DFT results

## AlTe3 (P-3m1, trigonal), scheme: MBD-FI, parts: layers
HSE06 without dispersion (on r²SCAN+D4's structures) results
exfoliation energy in HSE06 without a dispersion term: 0.0 meV/Å²